Relaxed structures from a DFT study of acetic acid adsorbed on hydroxylated α-Al2O3(0001), with 5.1 terminal OH and 5.1 bridging OH per nm²

They can include metastable forms and reference structures, such as a clean host or a free molecule. Learned potentials proposed many of the starting structures, and made any amorphous part.

A slab (Al56C2H32O100), relaxed in r2SCAN+rVV10 with the first 56 atoms held:
190
Lattice="12.5758 0 0 -6.2879 10.891 0 0 0 33" pbc="T T F"
H 12.078 0.426 5.001
H 7.579 1.984 5.002
H 3.086 3.545 5.004
H -1.402 5.098 5.001
H 6.686 6.653 5.001
H 2.189 8.203 5
H -2.3 9.76 5
O 7.993 1.371 5.608
O 3.509 2.935 5.607
O -0.982 4.489 5.608
O 7.103 6.043 5.608
O 2.608 7.595 5.608
O -1.886 9.149 5.608
O 6.199 10.703 5.608
H 1.772 1.181 7.071
H 9.855 2.739 7.071
H 5.361 4.297 7.069
H 0.868 5.855 7.068
H -3.622 7.409 7.069
H 4.464 8.963 7.069
H -0.028 10.52 7.068
Al 7.934 1.521 7.303
Al 3.443 3.078 7.303
Al -1.048 4.633 7.303
Al 7.036 6.189 7.303
Al 2.545 7.744 7.303
Al -1.947 9.3 7.302
Al 6.138 10.855 7.303
O 1.209 1.086 7.858
O 9.293 2.642 7.858
O 4.803 4.198 7.859
O 0.311 5.755 7.858
O -4.18 7.31 7.858
O 3.904 8.866 7.857
O -0.588 10.422 7.856
O 10.981 0.625 8.012
O 3.784 1.529 8.037
O 6.489 2.181 8.012
O -0.707 3.085 8.038
O 1.997 3.737 8.011
O 7.378 4.64 8.038
O -2.493 5.293 8.012
O 2.887 6.196 8.038
O 5.591 6.848 8.012
O -1.605 7.752 8.038
O 1.1 8.405 8.012
O 6.479 9.307 8.038
O -3.392 9.96 8.012
O 1.988 10.864 8.038
Al 5.336 1.127 8.858
Al 0.845 2.683 8.858
Al 8.929 4.239 8.858
Al 4.438 5.795 8.858
Al -0.054 7.351 8.858
Al -4.545 8.906 8.858
Al 3.539 10.462 8.858
Al 2.732 0.523 9.201
Al 10.816 2.079 9.201
Al 6.321 3.633 9.201
Al 1.834 5.189 9.206
Al -2.655 6.742 9.204
Al 5.426 8.299 9.2
Al 0.936 9.854 9.204
O 4.303 0.078 10.099
O 6.746 0.546 10.132
O 9.603 0.965 10.141
O -0.19 1.638 10.094
O 2.255 2.106 10.124
O 5.113 2.514 10.136
O 7.897 3.192 10.098
O 10.339 3.662 10.132
O 0.624 4.078 10.139
O 3.402 4.75 10.097
O 5.846 5.218 10.119
O 8.71 5.632 10.14
O -1.082 6.302 10.108
O 1.354 6.775 10.135
O 4.217 7.192 10.139
O 7 7.858 10.095
O -3.133 8.325 10.129
O -0.272 8.744 10.144
O 2.506 9.415 10.106
O 4.947 9.883 10.123
O -4.765 10.295 10.133
Al 12.56 0.007 10.937
Al 7.166 6.225 10.947
Al 8.066 1.564 10.951
Al 3.575 3.119 10.965
Al -0.904 4.671 10.965
Al 2.682 7.779 10.964
Al -1.81 9.337 10.95
Al 5.394 1.039 11.458
Al 0.917 2.592 11.464
Al 9.003 4.144 11.459
Al 4.494 5.698 11.461
Al 0.028 7.238 11.48
Al -4.476 8.809 11.456
Al 3.606 10.368 11.456
O 8.36 0.075 12.294
O 11.212 0.486 12.277
O 1.096 0.94 12.281
O 3.864 1.633 12.287
O 6.729 2.041 12.288
O 9.176 2.515 12.327
O -0.626 3.196 12.274
O 2.22 3.589 12.297
O 4.69 4.053 12.269
O 7.464 4.741 12.268
O -2.254 5.159 12.296
O 2.964 6.316 12.276
O 5.828 6.71 12.28
O 8.272 7.181 12.319
O -1.516 7.853 12.286
O 1.337 8.283 12.309
O 3.78 8.751 12.332
O 6.559 9.4 12.268
O -3.151 9.819 12.286
O -0.714 10.3 12.324
O 0.208 5.622 12.362
Al 2.655 0.526 13.206
Al 10.765 2.079 13.218
Al 6.231 3.636 13.188
Al -2.736 6.743 13.21
Al 5.353 8.287 13.214
Al 0.848 9.865 13.206
Al 1.817 5.158 13.34
Al 7.229 6.129 13.545
Al -6.218 10.806 13.515
Al 8.133 1.48 13.551
Al 3.618 3.066 13.576
Al -0.842 4.585 13.561
Al 2.751 7.694 13.56
Al -1.752 9.247 13.55
O 6.987 0.423 14.43
O 9.685 1.087 14.405
O -0.274 1.53 14.428
O 2.471 1.945 14.424
O 5.192 2.625 14.376
O -2.007 3.537 14.427
O 6.077 5.076 14.386
O 8.785 5.74 14.388
O 1.598 6.673 14.441
O 4.3 7.294 14.385
O -2.899 8.196 14.416
O -0.193 8.861 14.4
O 5.21 9.759 14.405
O -4.685 10.389 14.371
O 7.76 3.066 14.549
O 0.649 4.178 14.465
O 3.263 4.62 14.464
O -2.116 10.836 14.549
O -1.227 6.194 14.567
O 6.863 7.718 14.553
O 2.414 9.304 14.633
Al 4.559 5.677 15.047
Al 5.513 1.077 15.095
Al 9.104 4.185 15.103
Al 0.138 7.301 15.116
Al -4.363 8.841 15.104
Al 3.774 10.431 15.079
H -0.765 1.357 15.244
Al 1.097 2.677 15.229
H 7.146 3.016 15.299
H -1.825 6.122 15.328
H 6.29 7.573 15.324
H -2.694 10.747 15.324
H 1.768 9.23 15.352
H 2.722 4.155 15.878
O 2.238 3.552 16.541
O 0.058 2.116 16.742
O 5.33 1.243 16.795
O 8.998 4.301 16.81
O 4.608 5.801 16.768
O 0.072 7.349 16.832
O -4.447 8.976 16.809
O 3.992 10.7 16.816
H 2.936 3.003 16.926
H -0.466 4.718 17.187
H 5.239 5.285 17.269
H 0.765 6.927 17.34
H 4.47 10.011 17.288
H 5.612 0.58 17.423
H 10.614 1.076 17.432
H 9.189 3.561 17.386
H -4.037 8.335 17.388
C -0.768 2.658 17.517
O 10.759 2.022 17.904
C -0.566 4.034 18.033
H 0.385 4.068 18.568
H -1.388 4.352 18.666

A slab (Al56C2H32O100), relaxed in r2SCAN+rVV10 with the first 56 atoms held:
190
Lattice="12.5758 0 0 -6.2879 10.891 0 0 0 33" pbc="T T F"
H 12.078 0.426 5.001
H 7.579 1.984 5.002
H 3.086 3.545 5.004
H -1.402 5.098 5.001
H 6.686 6.653 5.001
H 2.189 8.203 5
H -2.3 9.76 5
O 7.993 1.371 5.608
O 3.509 2.935 5.607
O -0.982 4.489 5.608
O 7.103 6.043 5.608
O 2.608 7.595 5.608
O -1.886 9.149 5.608
O 6.199 10.703 5.608
H 1.772 1.181 7.071
H 9.855 2.739 7.071
H 5.361 4.297 7.069
H 0.868 5.855 7.068
H -3.622 7.409 7.069
H 4.464 8.963 7.069
H -0.028 10.52 7.068
Al 7.934 1.521 7.303
Al 3.443 3.078 7.303
Al -1.048 4.633 7.303
Al 7.036 6.189 7.303
Al 2.545 7.744 7.303
Al -1.947 9.3 7.302
Al 6.138 10.855 7.303
O 1.209 1.086 7.858
O 9.293 2.642 7.858
O 4.803 4.198 7.859
O 0.311 5.755 7.858
O -4.18 7.31 7.858
O 3.904 8.866 7.857
O -0.588 10.422 7.856
O 10.981 0.625 8.012
O 3.784 1.529 8.037
O 6.489 2.181 8.012
O -0.707 3.085 8.038
O 1.997 3.737 8.011
O 7.378 4.64 8.038
O -2.493 5.293 8.012
O 2.887 6.196 8.038
O 5.591 6.848 8.012
O -1.605 7.752 8.038
O 1.1 8.405 8.012
O 6.479 9.307 8.038
O -3.392 9.96 8.012
O 1.988 10.864 8.038
Al 5.336 1.127 8.858
Al 0.845 2.683 8.858
Al 8.929 4.239 8.858
Al 4.438 5.795 8.858
Al -0.054 7.351 8.858
Al -4.545 8.906 8.858
Al 3.539 10.462 8.858
Al 2.732 0.523 9.201
Al 10.816 2.079 9.201
Al 6.321 3.633 9.201
Al 1.834 5.188 9.206
Al -2.655 6.742 9.204
Al 5.426 8.299 9.2
Al 0.935 9.854 9.204
O 4.303 0.078 10.099
O 6.746 0.546 10.132
O 9.603 0.965 10.141
O -0.19 1.638 10.094
O 2.255 2.106 10.124
O 5.113 2.514 10.136
O 7.897 3.192 10.098
O 10.339 3.662 10.131
O 0.624 4.078 10.139
O 3.402 4.75 10.097
O 5.846 5.218 10.119
O 8.71 5.632 10.14
O -1.082 6.302 10.108
O 1.354 6.775 10.135
O 4.217 7.192 10.139
O 7 7.858 10.095
O -3.133 8.325 10.129
O -0.272 8.744 10.144
O 2.506 9.415 10.106
O 4.947 9.883 10.123
O -4.765 10.295 10.133
Al 12.56 0.007 10.937
Al 7.166 6.225 10.947
Al 8.066 1.564 10.951
Al 3.575 3.119 10.965
Al -0.905 4.671 10.965
Al 2.682 7.778 10.963
Al -1.81 9.337 10.95
Al 5.394 1.039 11.458
Al 0.917 2.592 11.464
Al 9.003 4.144 11.459
Al 4.494 5.698 11.461
Al 0.028 7.238 11.48
Al -4.476 8.809 11.456
Al 3.606 10.368 11.456
O 8.36 0.075 12.294
O 11.212 0.486 12.277
O 1.096 0.94 12.281
O 3.864 1.632 12.287
O 6.728 2.041 12.288
O 9.176 2.515 12.327
O -0.626 3.195 12.273
O 2.219 3.589 12.297
O 4.689 4.053 12.269
O 7.464 4.741 12.268
O -2.254 5.159 12.295
O 2.964 6.316 12.276
O 5.828 6.71 12.28
O 8.272 7.181 12.319
O -1.516 7.853 12.286
O 1.337 8.283 12.309
O 3.78 8.751 12.332
O 6.559 9.399 12.268
O -3.151 9.819 12.286
O -0.714 10.3 12.325
O 0.208 5.621 12.361
Al 2.654 0.526 13.206
Al 10.765 2.079 13.218
Al 6.23 3.636 13.188
Al -2.737 6.742 13.21
Al 5.353 8.287 13.213
Al 0.848 9.864 13.206
Al 1.816 5.158 13.339
Al 7.229 6.129 13.545
Al -6.218 10.806 13.515
Al 8.133 1.48 13.551
Al 3.618 3.066 13.576
Al -0.843 4.584 13.56
Al 2.751 7.694 13.559
Al -1.752 9.247 13.55
O 6.986 0.423 14.431
O 9.685 1.087 14.405
O -0.275 1.53 14.427
O 2.471 1.946 14.424
O 5.191 2.625 14.376
O -2.007 3.537 14.426
O 6.077 5.076 14.386
O 8.784 5.74 14.388
O 1.597 6.673 14.441
O 4.3 7.294 14.385
O -2.9 8.196 14.416
O -0.193 8.861 14.401
O 5.209 9.759 14.405
O -4.685 10.389 14.371
O 7.76 3.066 14.549
O 0.648 4.178 14.464
O 3.262 4.62 14.465
O -2.116 10.836 14.55
O -1.228 6.194 14.565
O 6.863 7.717 14.552
O 2.414 9.304 14.632
Al 4.559 5.677 15.047
Al 5.513 1.077 15.095
Al 9.104 4.185 15.103
Al 0.137 7.3 15.115
Al -4.363 8.841 15.104
Al 3.774 10.431 15.078
H -0.766 1.358 15.243
Al 1.096 2.678 15.228
H 7.146 3.016 15.299
H -1.825 6.122 15.327
H 6.29 7.573 15.324
H -2.693 10.747 15.325
H 1.767 9.23 15.351
H 2.72 4.156 15.878
O 2.236 3.552 16.542
O 0.055 2.115 16.741
O 5.329 1.243 16.795
O 9.001 4.303 16.81
O 4.608 5.802 16.768
O 0.067 7.342 16.832
O -4.447 8.977 16.809
O 3.99 10.695 16.815
H 2.934 3.004 16.926
H -0.518 4.72 17.213
H 5.24 5.287 17.269
H 0.759 6.917 17.34
H 4.468 10.005 17.286
H 5.612 0.58 17.423
H 10.613 1.069 17.431
H 9.193 3.564 17.387
H -4.037 8.335 17.388
C -0.768 2.651 17.525
O 10.759 2.013 17.908
C -0.565 4.022 18.053
H 0.408 4.067 18.544
H -1.364 4.316 18.725

A slab (Al56C2H32O100), relaxed in r2SCAN+rVV10 with the first 56 atoms held:
190
Lattice="12.5758 0 0 -6.2879 10.891 0 0 0 33" pbc="T T F"
H 12.078 0.426 5.001
H 7.579 1.984 5.002
H 3.086 3.545 5.004
H -1.402 5.098 5.001
H 6.686 6.653 5.001
H 2.189 8.203 5
H -2.3 9.76 5
O 7.993 1.371 5.608
O 3.509 2.935 5.607
O -0.982 4.489 5.608
O 7.103 6.043 5.608
O 2.608 7.595 5.608
O -1.886 9.149 5.608
O 6.199 10.703 5.608
H 1.772 1.181 7.071
H 9.855 2.739 7.071
H 5.361 4.297 7.069
H 0.868 5.855 7.068
H -3.622 7.409 7.069
H 4.464 8.963 7.069
H -0.028 10.52 7.068
Al 7.934 1.521 7.303
Al 3.443 3.078 7.303
Al -1.048 4.633 7.303
Al 7.036 6.189 7.303
Al 2.545 7.744 7.303
Al -1.947 9.3 7.302
Al 6.138 10.855 7.303
O 1.209 1.086 7.858
O 9.293 2.642 7.858
O 4.803 4.198 7.859
O 0.311 5.755 7.858
O -4.18 7.31 7.858
O 3.904 8.866 7.857
O -0.588 10.422 7.856
O 10.981 0.625 8.012
O 3.784 1.529 8.037
O 6.489 2.181 8.012
O -0.707 3.085 8.038
O 1.997 3.737 8.011
O 7.378 4.64 8.038
O -2.493 5.293 8.012
O 2.887 6.196 8.038
O 5.591 6.848 8.012
O -1.605 7.752 8.038
O 1.1 8.405 8.012
O 6.479 9.307 8.038
O -3.392 9.96 8.012
O 1.988 10.864 8.038
Al 5.336 1.127 8.858
Al 0.845 2.683 8.858
Al 8.929 4.239 8.858
Al 4.438 5.795 8.858
Al -0.054 7.351 8.858
Al -4.545 8.906 8.858
Al 3.539 10.462 8.858
Al 2.732 0.518 9.204
Al 10.817 2.079 9.201
Al 6.324 3.635 9.2
Al 1.83 5.189 9.2
Al -2.657 6.744 9.206
Al 5.43 8.298 9.206
Al 0.934 9.855 9.2
O 4.303 0.079 10.102
O 6.745 0.549 10.126
O 9.608 0.962 10.139
O -0.187 1.632 10.099
O 2.255 2.102 10.13
O 5.113 2.521 10.141
O 7.894 3.193 10.093
O 10.339 3.66 10.124
O 0.625 4.071 10.133
O 3.405 4.749 10.098
O 5.846 5.218 10.129
O 8.707 5.633 10.138
O -1.087 6.305 10.095
O 1.356 6.777 10.121
O 4.218 7.191 10.141
O 7.001 7.857 10.11
O -3.138 8.327 10.132
O -0.274 8.748 10.139
O 2.508 9.416 10.099
O 4.951 9.881 10.132
O -4.765 10.297 10.143
Al 8.069 1.565 10.941
Al 2.675 7.783 10.949
Al 12.565 0.001 10.951
Al 3.575 3.119 10.952
Al -0.913 4.673 10.961
Al 7.177 6.225 10.966
Al -1.814 9.333 10.961
Al 5.4 1.033 11.456
Al 0.91 2.591 11.457
Al 9.002 4.153 11.462
Al 4.511 5.702 11.457
Al 0.003 7.255 11.461
Al -4.466 8.788 11.481
Al 3.606 10.367 11.457
O 8.355 0.072 12.277
O 11.219 0.484 12.292
O 1.085 0.959 12.324
O 3.868 1.63 12.287
O 6.723 2.046 12.281
O 9.172 2.51 12.297
O -0.619 3.19 12.274
O 2.24 3.597 12.287
O 4.679 4.07 12.321
O 7.452 4.747 12.264
O -2.264 5.145 12.287
O 0.205 5.611 12.269
O 2.974 6.301 12.268
O 5.828 6.714 12.294
O -1.527 7.868 12.275
O 1.338 8.273 12.286
O 3.78 8.745 12.332
O 6.563 9.403 12.292
O -3.158 9.829 12.3
O -0.715 10.305 12.325
O 8.291 7.169 12.361
Al 2.654 0.519 13.216
Al 10.746 2.092 13.194
Al 6.259 3.64 13.204
Al 1.747 5.191 13.188
Al 5.352 8.288 13.22
Al 0.849 9.855 13.207
Al -2.678 6.699 13.338
Al 8.134 1.491 13.53
Al 2.736 7.687 13.548
Al 3.646 3.028 13.554
Al -0.857 4.63 13.569
Al 7.251 6.125 13.563
Al -1.748 9.238 13.554
Al 6.337 10.803 13.551
O 7.001 0.429 14.412
O 9.679 1.074 14.367
O 2.496 1.976 14.423
O 5.203 2.628 14.394
O -1.98 3.502 14.404
O 0.711 4.182 14.376
O 6.067 5.09 14.41
O 8.74 5.681 14.446
O 1.587 6.633 14.387
O 4.288 7.298 14.392
O -2.901 8.214 14.441
O -0.191 8.852 14.387
O 5.185 9.755 14.435
O -4.691 10.409 14.396
O -0.316 1.503 14.546
O 7.777 3.118 14.488
O -1.23 6.179 14.461
O 3.277 4.62 14.558
O 6.862 7.733 14.567
O 2.376 9.275 14.587
O -2.107 10.848 14.572
Al 0.067 7.231 15.045
Al 5.541 1.071 15.099
Al 1.03 2.631 15.094
Al 4.619 5.743 15.106
Al -4.357 8.855 15.119
Al 3.715 10.417 15.058
H 7.168 2.993 15.23
Al 9.226 4.177 15.23
H 11.679 1.438 15.32
H 2.656 4.562 15.301
H 1.754 9.146 15.323
H -2.69 10.752 15.342
H 6.307 7.627 15.356
H -1.883 5.819 15.866
O -2.39 5.24 16.531
O 8.953 3.006 16.696
O 5.552 1.223 16.815
O 0.875 2.76 16.8
O 4.557 5.892 16.814
O 0.131 7.349 16.768
O -4.45 8.962 16.828
O 3.678 10.658 16.799
H -1.711 4.786 17.045
H 0.762 6.815 17.25
H 5.877 0.501 17.355
H 1.273 2.121 17.391
H 4.813 5.186 17.406
H -3.923 8.382 17.376
H 4.108 10.026 17.379
H 9.222 0.791 17.55
C 8.38 2.57 17.714
H 6.39 3.024 18.077
O 8.614 1.389 18.165
H 7.487 4.429 18.254
C 7.363 3.366 18.45
H 7.403 3.152 19.516

A slab (Al56C2H32O100), relaxed in r2SCAN+rVV10 with the first 56 atoms held:
190
Lattice="12.5758 0 0 -6.2879 10.891 0 0 0 33" pbc="T T F"
H 12.078 0.426 5.001
H 7.579 1.984 5.002
H 3.086 3.545 5.004
H -1.402 5.098 5.001
H 6.686 6.653 5.001
H 2.189 8.203 5
H -2.3 9.76 5
O 7.993 1.371 5.608
O 3.509 2.935 5.607
O -0.982 4.489 5.608
O 7.103 6.043 5.608
O 2.608 7.595 5.608
O -1.886 9.149 5.608
O 6.199 10.703 5.608
H 1.772 1.181 7.071
H 9.855 2.739 7.071
H 5.361 4.297 7.069
H 0.868 5.855 7.068
H -3.622 7.409 7.069
H 4.464 8.963 7.069
H -0.028 10.52 7.068
Al 7.934 1.521 7.303
Al 3.443 3.078 7.303
Al -1.048 4.633 7.303
Al 7.036 6.189 7.303
Al 2.545 7.744 7.303
Al -1.947 9.3 7.302
Al 6.138 10.855 7.303
O 1.209 1.086 7.858
O 9.293 2.642 7.858
O 4.803 4.198 7.859
O 0.311 5.755 7.858
O -4.18 7.31 7.858
O 3.904 8.866 7.857
O -0.588 10.422 7.856
O 10.981 0.625 8.012
O 3.784 1.529 8.037
O 6.489 2.181 8.012
O -0.707 3.085 8.038
O 1.997 3.737 8.011
O 7.378 4.64 8.038
O -2.493 5.293 8.012
O 2.887 6.196 8.038
O 5.591 6.848 8.012
O -1.605 7.752 8.038
O 1.1 8.405 8.012
O 6.479 9.307 8.038
O -3.392 9.96 8.012
O 1.988 10.864 8.038
Al 5.336 1.127 8.858
Al 0.845 2.683 8.858
Al 8.929 4.239 8.858
Al 4.438 5.795 8.858
Al -0.054 7.351 8.858
Al -4.545 8.906 8.858
Al 3.539 10.462 8.858
Al 2.731 0.521 9.202
Al 10.819 2.075 9.205
Al 6.324 3.632 9.201
Al 1.834 5.187 9.206
Al -2.658 6.745 9.199
Al 5.428 8.302 9.203
Al 0.932 9.857 9.201
O 4.302 0.085 10.089
O 6.749 0.555 10.12
O 9.605 0.964 10.146
O -0.187 1.636 10.105
O 2.251 2.109 10.129
O 5.118 2.527 10.138
O 7.897 3.191 10.103
O 10.339 3.654 10.132
O 0.625 4.077 10.143
O 3.406 4.75 10.108
O 5.847 5.217 10.13
O 8.71 5.626 10.137
O -1.085 6.3 10.099
O 1.359 6.772 10.136
O 4.215 7.189 10.146
O 6.996 7.857 10.096
O -3.136 8.322 10.114
O -0.275 8.735 10.132
O 2.505 9.418 10.105
O 4.948 9.886 10.131
O -4.769 10.302 10.128
Al -0.913 4.669 10.949
Al -1.818 9.342 10.949
Al 12.571 0.006 10.957
Al 8.063 1.561 10.955
Al 3.578 3.111 10.963
Al 7.175 6.226 10.951
Al 2.677 7.788 10.959
Al 5.391 1.032 11.456
Al 0.926 2.576 11.476
Al 8.996 4.14 11.461
Al 4.505 5.703 11.463
Al 0.009 7.26 11.459
Al -4.473 8.809 11.455
Al 3.611 10.371 11.46
O -0.687 10.274 12.242
O 8.359 0.074 12.293
O 11.214 0.493 12.297
O 1.108 0.956 12.341
O 3.867 1.666 12.262
O 6.722 2.04 12.295
O 9.168 2.509 12.336
O -0.621 3.182 12.288
O 2.234 3.618 12.301
O 4.684 4.084 12.338
O 7.46 4.739 12.28
O -2.254 5.148 12.287
O 0.19 5.632 12.329
O 2.97 6.303 12.301
O 5.829 6.714 12.289
O 8.276 7.165 12.294
O -1.524 7.851 12.279
O 1.341 8.267 12.301
O 3.782 8.742 12.329
O 6.566 9.417 12.263
O -3.17 9.804 12.254
Al 10.741 2.068 13.224
Al 6.251 3.631 13.215
Al 1.755 5.192 13.223
Al -2.738 6.75 13.2
Al 5.377 8.302 13.199
Al 0.827 9.865 13.18
Al 2.725 0.494 13.313
Al -0.853 4.576 13.544
Al -1.784 9.29 13.547
Al -6.207 10.804 13.545
Al 8.112 1.462 13.565
Al 3.655 3.032 13.563
Al 7.252 6.157 13.553
Al 2.752 7.7 13.567
O -2.149 10.836 14.346
O 6.959 0.419 14.436
O 9.668 1.067 14.426
O 2.498 2.017 14.436
O 5.207 2.616 14.425
O -1.998 3.525 14.425
O 0.697 4.196 14.403
O 6.106 5.09 14.416
O 8.796 5.721 14.383
O 4.316 7.308 14.397
O -2.917 8.169 14.41
O -0.199 8.862 14.363
O 5.197 9.75 14.385
O -4.711 10.43 14.437
O -0.328 1.516 14.544
O -1.224 6.168 14.529
O 1.59 6.661 14.452
O 6.951 7.763 14.515
O 7.764 3.062 14.558
O 3.295 4.647 14.581
O 2.393 9.293 14.602
Al 5.371 0.949 15.023
Al 1.032 2.632 15.106
Al 9.118 4.175 15.105
Al 4.665 5.759 15.114
Al 0.1 7.309 15.074
Al 3.764 10.393 15.074
H 6.325 7.707 15.249
H 11.721 1.401 15.35
H 7.12 2.97 15.277
H 2.713 4.545 15.349
H -1.811 6.094 15.298
Al -4.227 8.985 15.255
H 1.727 9.249 15.305
O 5.045 0.707 16.73
H -2.161 8.786 16.671
O 7.091 9.01 16.672
O -2.903 9.418 16.711
H -2.427 10.298 16.701
O 0.879 2.686 16.818
O 9.045 4.279 16.824
O 4.693 5.922 16.825
O -0.248 7.511 16.757
O 4.01 10.403 16.815
H 9.767 0.068 17.387
H 5.667 0.793 17.45
H 1.425 2.118 17.36
H 9.686 3.815 17.361
H 5.042 5.222 17.375
H 0.028 6.891 17.431
H 5.006 9.545 17.616
C 6.665 8.531 17.742
H 7.595 6.638 17.838
O 5.543 8.919 18.24
C 7.426 7.499 18.492
H -4.168 7.906 18.743
H 6.896 7.187 19.387

A slab (Al56C2H32O100), relaxed in r2SCAN+rVV10 with the first 56 atoms held:
190
Lattice="12.5758 0 0 -6.2879 10.891 0 0 0 33" pbc="T T F"
H 12.078 0.426 5.001
H 7.579 1.984 5.002
H 3.086 3.545 5.004
H -1.402 5.098 5.001
H 6.686 6.653 5.001
H 2.189 8.203 5
H -2.3 9.76 5
O 7.993 1.371 5.608
O 3.509 2.935 5.607
O -0.982 4.489 5.608
O 7.103 6.043 5.608
O 2.608 7.595 5.608
O -1.886 9.149 5.608
O 6.199 10.703 5.608
H 1.772 1.181 7.071
H 9.855 2.739 7.071
H 5.361 4.297 7.069
H 0.868 5.855 7.068
H -3.622 7.409 7.069
H 4.464 8.963 7.069
H -0.028 10.52 7.068
Al 7.934 1.521 7.303
Al 3.443 3.078 7.303
Al -1.048 4.633 7.303
Al 7.036 6.189 7.303
Al 2.545 7.744 7.303
Al -1.947 9.3 7.302
Al 6.138 10.855 7.303
O 1.209 1.086 7.858
O 9.293 2.642 7.858
O 4.803 4.198 7.859
O 0.311 5.755 7.858
O -4.18 7.31 7.858
O 3.904 8.866 7.857
O -0.588 10.422 7.856
O 10.981 0.625 8.012
O 3.784 1.529 8.037
O 6.489 2.181 8.012
O -0.707 3.085 8.038
O 1.997 3.737 8.011
O 7.378 4.64 8.038
O -2.493 5.293 8.012
O 2.887 6.196 8.038
O 5.591 6.848 8.012
O -1.605 7.752 8.038
O 1.1 8.405 8.012
O 6.479 9.307 8.038
O -3.392 9.96 8.012
O 1.988 10.864 8.038
Al 5.336 1.127 8.858
Al 0.845 2.683 8.858
Al 8.929 4.239 8.858
Al 4.438 5.795 8.858
Al -0.054 7.351 8.858
Al -4.545 8.906 8.858
Al 3.539 10.462 8.858
Al 2.731 0.52 9.203
Al 10.817 2.078 9.203
Al 6.324 3.634 9.2
Al 1.833 5.189 9.202
Al -2.657 6.743 9.204
Al 5.428 8.299 9.205
Al 0.935 9.855 9.201
O 4.303 0.078 10.098
O 6.744 0.547 10.123
O 9.608 0.963 10.137
O -0.187 1.635 10.099
O 2.254 2.103 10.127
O 5.114 2.519 10.138
O 7.896 3.193 10.09
O 10.34 3.663 10.127
O 0.625 4.076 10.139
O 3.405 4.748 10.097
O 5.844 5.217 10.126
O 8.71 5.633 10.142
O -1.085 6.304 10.098
O 1.356 6.774 10.129
O 4.218 7.19 10.14
O 7.001 7.856 10.105
O -3.136 8.325 10.131
O -0.275 8.743 10.143
O 2.509 9.415 10.098
O 4.95 9.883 10.131
O -4.765 10.297 10.142
Al 8.069 1.566 10.939
Al 12.562 0.003 10.956
Al 3.578 3.117 10.952
Al -0.912 4.673 10.956
Al 7.17 6.222 10.963
Al 2.68 7.783 10.953
Al -1.815 9.337 10.954
Al 5.402 1.032 11.456
Al 0.915 2.586 11.46
Al 8.999 4.152 11.465
Al 4.511 5.697 11.461
Al 0.012 7.256 11.464
Al -4.476 8.797 11.47
Al 3.608 10.37 11.46
O 8.354 0.072 12.271
O 11.221 0.488 12.291
O 1.087 0.954 12.321
O 3.866 1.624 12.275
O 6.725 2.044 12.274
O 9.175 2.516 12.294
O -0.619 3.186 12.275
O 2.24 3.598 12.283
O 4.681 4.066 12.32
O 7.446 4.744 12.258
O -2.248 5.154 12.296
O 0.193 5.624 12.314
O 2.974 6.299 12.271
O 5.828 6.712 12.292
O 8.278 7.172 12.341
O -1.525 7.843 12.287
O 1.341 8.274 12.293
O 3.783 8.743 12.329
O 6.561 9.403 12.287
O -3.155 9.817 12.293
O -0.715 10.294 12.316
Al 2.658 0.512 13.219
Al 10.74 2.088 13.207
Al 6.26 3.63 13.225
Al 1.764 5.182 13.205
Al 5.356 8.289 13.223
Al 0.854 9.863 13.21
Al -2.732 6.71 13.266
Al 8.127 1.494 13.523
Al 3.65 3.018 13.55
Al -1.751 9.235 13.548
Al -0.839 4.589 13.56
Al 7.249 6.111 13.565
Al 2.752 7.695 13.551
Al -6.237 10.802 13.556
O 9.673 1.083 14.347
O 6.994 0.429 14.405
O 2.495 1.967 14.406
O 5.196 2.612 14.383
O -1.972 3.522 14.415
O 0.716 4.173 14.376
O 6.068 5.087 14.414
O 8.772 5.654 14.39
O 1.604 6.631 14.388
O 4.297 7.29 14.388
O -2.895 8.184 14.424
O -0.195 8.852 14.374
O 5.183 9.754 14.426
O -4.687 10.392 14.386
O 7.764 3.111 14.485
O -0.308 1.497 14.569
O 3.276 4.612 14.554
O -1.199 6.176 14.584
O 6.874 7.722 14.571
O 2.391 9.28 14.601
O -2.113 10.835 14.553
Al 5.536 1.064 15.112
Al 1.047 2.626 15.111
Al 4.622 5.737 15.114
Al 0.161 7.299 15.087
Al -4.344 8.845 15.118
Al 3.73 10.437 15.086
H 7.234 2.939 15.278
Al 9.217 4.148 15.269
H 2.702 4.516 15.331
H -2.664 10.739 15.347
H 11.72 1.389 15.365
H -1.722 6 15.415
H 6.314 7.619 15.357
H 1.806 9.162 15.37
H 9.214 1.94 16.569
O -2.646 5.274 16.62
O 8.948 2.874 16.671
O 3.667 10.887 16.746
O 5.437 1.162 16.812
O 0.985 2.78 16.809
O 4.53 5.874 16.814
O 0.31 7.535 16.78
O -4.393 8.976 16.821
H 0.861 6.943 17.295
H 5.872 0.549 17.402
H 1.407 2.167 17.409
H 4.844 5.202 17.418
H -3.884 8.392 17.381
H 3.986 10.381 17.492
H 9.296 3.256 17.578
C -2.533 5.205 17.918
H -1.544 7.121 17.981
O 9.758 4.19 18.566
C -2.109 6.451 18.627
H -3.018 6.949 18.978
H -1.533 6.191 19.512

The free adsorbate (C2H4O2), relaxed in r2SCAN+rVV10:
8
C2H4O2
C 0.247 0.888 0.27
C 0.086 -0.494 -0.283
O 0.867 -1.046 -1.013
O -1.062 -1.082 0.132
H 0.327 1.587 -0.562
H 1.187 0.933 0.819
H -0.577 1.174 0.916
H -1.076 -1.96 -0.277
